## cubic TiSrO<sub>3</sub>, Gd-for-Sr substitution (GdSr)
HSE results
shortest Gd–O bond length, q = +1: 2.39 Å
Δr(Gd) from the lattice site, q = +1: 0.18 Å